First-principles data

r²SCAN+rVV10 predicts that AgPbSn intermetallic [Fmmm] (remark: doubtful: it includes the strain energy of another functional's geometry) has a formation energy of 0.06 eV/atom. SevenNet-0 (machine-learned potential) gives ordered ZnBr1.5I0.5 [P-6m2] a formation energy of -0.72 eV/atom. PBE predicts that the sodium zinc sulfide Na2ZnS2 [P2_1/c] has a formation energy of -0.99 eV/atom. WC predicts that the lead bismuth niobium oxide Pb2BiNbO6 [P4/mmm] has a formation energy of -1.52 eV/atom.